{"formula": "diamond-cubic Ge", "case": "Si_Ge–Ga_Ge pair", "xc": "DFT-HSE06", "net spin moment at charge -1 [μ_B]": 0}
{"formula": "orthorhombic SnZrS3", "sg": "Pnma, no. 62", "case": "(101) surface plane, top layer Sn, then S and S, from the bulk band edges", "xc": "DFT-HSE06", "IP [eV]": 5.29}